{"formula": "CdSnO3", "sg": "#11", "case": "(010) face, film thickness 8.1 Å", "xc": "MACE-MPA-0 (machine-learned potential)", "E_surf [J/m2]": 1.02}
{"formula": "trirutile-type NiSb2O6", "case": "(100) face, film thickness 4.7 Å", "xc": "PBEsol", "E_surf [J/m2]": 1.27}
{"formula": "Rb2AgNbS4", "sg": "#70", "case": "(100) face, film thickness 4.4 Å", "xc": "PBEsol", "E_surf [J/m2]": 1.02}
{"formula": "LaIrRhSb2", "sg": "P4/nmm", "case": "(100) surface, 9.1 Å film", "xc": "HSE06", "remark": "doubtful: it includes the strain energy of another functional's geometry", "E_surf [J/m2]": 0.96}
{"formula": "RhPt4", "sg": "#166", "case": "(10-11) face, film thickness 4.8 Å", "xc": "r2SCAN", "E_surf [J/m2]": 1.99}
{"formula": "FeCo2Pt3Ni2", "sg": "P4mm", "case": "(110) surface, 3.8 Å film", "xc": "PBEsol", "E_surf [J/m2]": 2.44}
{"formula": "Sc2Zn", "sg": "#139", "case": "(100) face, film thickness 8.1 Å", "xc": "PBEsol", "E_surf [J/m2]": 1.45}
{"formula": "Ag7Cu3", "sg": "#99", "case": "(110) face, film thickness 8.0 Å", "xc": "optPBE-vdW", "remark": "doubtful: it includes the strain energy of another functional's geometry", "E_surf [J/m2]": 1.03}
{"formula": "Rb2SrSn2Se4", "sg": "#12", "case": "(010) face, film thickness 4.2 Å", "xc": "r2SCAN+D3(BJ)-ATM", "remark": "doubtful: it includes the strain energy of another functional's geometry", "E_surf [J/m2]": 0.33}
{"formula": "Al5NP3As", "sg": "Imm2", "case": "(100) surface, 3.8 Å film", "xc": "LDA", "remark": "doubtful: it includes the strain energy of another functional's geometry", "E_surf [J/m2]": 0.93}
{"formula": "PdNi4", "sg": "I4/mmm", "case": "(110) surface, 9.0 Å film", "xc": "PBEsol", "E_surf [J/m2]": 2.29}
{"formula": "In3Ga2As5", "sg": "C2", "case": "(100) surface, 9.4 Å film", "xc": "r2SCAN+D3(BJ)", "E_surf [J/m2]": 1.11}